orthorhombic Ir₂Ba₅O₁₀ in No. 20 | r²SCAN shifted to the HSE06 gap | index of refraction along a at a wavelength of 589 nm: 1.71 | refractive index nb at 589 nm: 1.81 | c-axis refractive index at 589 nm: 3.08